crystal & space group & system & theory & remark & result \\
\hline
trigonal manganese iron germanide MnFe$_5$Ge$_3$ & P$\bar{3}$1m & - & r2SCAN + SOC & - & magnetocrystalline anisotropy constant 0.13 MJ/m³; anisotropy energy E$_{ani}$ 0.015 meV per magnetic atom; magnetic anisotropy field H$_K$ 0.27 T; magnetic hardness parameter √(K/(μ₀M_s²)) 0.34; theoretical maximum energy product 194 kJ/m³ \\
monoclinic magnesium hafnium oxide Mg$_2$HfO$_4$ & C2/m & Mn-on-Hf substitution, at the chemical potential limit most favorable to the defect & r2SCAN with HSE06 band edges & further charges may be stable & formation energy with the Fermi level at midgap 1.27 eV \\
orthorhombic intermetallic CrRhIr$_2$ & Ama2 & - & r2SCAN + SOC & - & Cr orbital moment for magnetization along [1 −0.12 0] 0.063 μB; Rh orbital moment for magnetization along [1 −0.12 0] -0.005 μB; Cr orbital moment for magnetization along [0.58 1 0] 0.061 μB; Rh orbital moment for magnetization along [0.58 1 0] -0.010 μB \\
monoclinic intermetallic NiPtCu$_2$ & C2/m & - & r²SCAN & - & mean Ni spin moment together with the spin it induces in its surroundings 0.33 μB \\
Mn2BiTe & P-6m2 & - & r2SCAN + SOC & - & orbital moment of Bi for c-axis magnetisation 0.108 μB; local orbital moment on Mn for spin quantisation along the a axis 0.063 μB; local orbital moment on Bi for spin quantisation along the a axis 0.102 μB \\
tetragonal intermetallic TiAu$_4$ & I4/m & - & r2SCAN + SOC & - & magnetocrystalline anisotropy constant 0.90 MJ/m³; anisotropy energy E$_{ani}$ 0.48 meV per magnetic atom \\
tetragonal hafnium iron cobalt boride HfFeCoB$_2$ & I$\bar{4}$m2 & - & r2SCAN + SOC & - & orbital moment of Fe for c-axis magnetisation 0.031 μB; orbital moment of B for c-axis magnetisation 0.001 μB; local orbital moment on B for spin quantisation along the a axis -0.003 μB \\
TiVI6 & P-31m & - & r2SCAN + SOC & - & V orbital magnetic moment (spin quantization axis along [1 $\bar{1}$ 0]) 0.007 μB; I orbital magnetic moment (spin quantization axis along [1 $\bar{1}$ 0]) 0.006 μB \\